Simulation summary

crystal & case & theory & electron affinity χ [eV] \\
\hline
xenotime-type lutetium phosphate & (110) slab, 7.2 Å thick layer & PBE+D3 & 2.7 \\